DFT results

* FeBi₂HfO₆ (iron bismuth hafnium oxide) (P2₁/c, monoclinic), (010) surface, 12.0 Å film: HSE06 calculated E_gap 2.64 eV